First-principles data

bismuth oxyselenide in I4/mmm, tetragonal by PW91 → shear modulus (Hill average) 24.53 GPa, Young's modulus (Hill average) 66.25 GPa, elastic constant C11 141.9 GPa, elastic constant C12 62.86 GPa, elastic constant C13 38.30 GPa; vs experimental value: Young's modulus = 59.9 GPa
Zn₃Al₂O₆ in R3m, rhombohedral by SevenNet-l3i5 (machine-learned potential) → shear modulus (Hill average) 52.74 GPa, Young's modulus (Hill average) 143.0 GPa, elastic constant C11 231.7 GPa, elastic constant C12 146.7 GPa, elastic constant C13 104.6 GPa, elastic constant C33 315.6 GPa